Calculated properties

ordered Hf0.5Ti0.5Cr2 (F-43m), neutral antisite hafnium on the chromium sublattice, supercell size: 24 atoms, reference: pure elements; DFT (PBEsol); energy of formation 1.6 eV
V3WMn4 (Pmmm), neutral antisite manganese on the vanadium sublattice (14-fold site), supercell size: 32 atoms, reference: pure elements; r2SCAN meta-GGA (remark: doubtful); energy of formation 0.5 eV
Y4ZnN3 (P63/mmc), neutral H interstitial, 48-atom cell, from the pure elements; r2SCAN meta-GGA; energy of formation -0.3 eV
Ba2Au2SnAs (P-6m2), neutral missing arsenic atom, supercell size: 24 atoms, reference: pure elements; HSE06 hybrid DFT (remark: doubtful: it includes the strain energy of another functional's geometry); energy of formation 2.1 eV
K2AgVS4 (C2/c), neutral V-on-Ag antisite, 32-atom cell, from the pure elements; DFT-LDA (remark: doubtful: it includes the strain energy of another functional's geometry); energy of formation -1.3 eV
Hf2GeAs3 (P-4m2), neutral antisite germanium on the arsenic sublattice (8-fold site), supercell size: 24 atoms, reference: pure elements; optB86b-vdW (remark: doubtful: it includes the strain energy of another functional's geometry); energy of formation 0.3 eV
In4NP3 (Pmm2), neutral N-on-P antisite (site 2 of 2), 32-atom cell, from the pure elements; HSE06 hybrid DFT; energy of formation 1.7 eV
In5GaS8 (I-4), neutral In interstitial, 28-atom cell, from the pure elements; r2SCAN meta-GGA; energy of formation 1.3 eV
Hf6InN (R-3), neutral helium interstitial, supercell size: 32 atoms, reference: pure elements; OFR2 (remark: doubtful: it includes the strain energy of another functional's geometry); energy of formation 2.8 eV
Ba3OS2 (P-3m1), neutral O vacancy, 24-atom cell, from the pure elements; DFT (PBEsol); energy of formation 5.3 eV
CaPb2Te3 (P-3m1), neutral He interstitial, 24-atom cell, from the pure elements; optPBE-vdW; energy of formation 0.7 eV
Y6In2CO (Fm-3m), neutral indium interstitial, supercell size: 30 atoms, reference: pure elements; HSE06 hybrid DFT (remark: doubtful: it includes the strain energy of another functional's geometry); energy of formation 4.0 eV
HfPd14Ag (P4/mmm), neutral antisite hafnium on the palladium sublattice (site 2 of 5), supercell size: 32 atoms, reference: pure elements; r2SCAN meta-GGA; energy of formation -3.3 eV
Hf6TiC5N2 (Cm), neutral missing hafnium atom (site 4 of 6), supercell size: 42 atoms, reference: pure elements; r2SCAN+SOC (remark: doubtful: it includes the strain energy of another functional's geometry); energy of formation 8.8 eV
Pt2NiCu5 (Pbam), neutral antisite platinum on the nickel sublattice, supercell size: 32 atoms, reference: pure elements; DFT (PBEsol); energy of formation -0.1 eV
ordered Ca4As2.5P0.5 (I-4), neutral arsenic interstitial, supercell size: 28 atoms, reference: pure elements; MS-PBEl (remark: doubtful: it includes the strain energy of another functional's geometry); energy of formation 0.2 eV